crystal	system	functional	remark	¹⁷O quadrupolar coupling constant C_Q [MHz]
amorphous InGaZnO4 of low density (5.24 g/cm³)	O atom (bonded to 1 In, 1 Ga and 1 Zn; 2.72 Å from the defect) at interstitial H (charge -1; as a hydroxyl; nearest metals Zn at 2.5 Å, In at 2.7 Å, In at 2.7 Å, Zn at 3.1 Å and In at 3.3 Å)	LAK on r2SCAN geometries	such values missed their lab check; a learned potential made the glass; it may ionize in a larger cell; metals trap two of the electrons, and in HSE06 such forms are almost never as stable as charge +1; includes a lasting rearrangement of the glass	-4.86